Tl2NiMn2O6 (R-3) was studied in HSE, where its enthalpy of formation equals -1.38 eV atom⁻¹.